At the DFT-r2SCAN level, Si: the Si(001) surface with 1 Br, 1 Cl, 1 Si and 1 H added, structure a00e02 shows an E − E_initial of -0.53 eV.